DFT results

1. Ag4PdSn [No. 12], (010) facet, film 4.3 angstroms in thickness: r²SCAN (remark: doubtful) DOS near EF (about ±0.2 eV) 0.185 states/eV per atom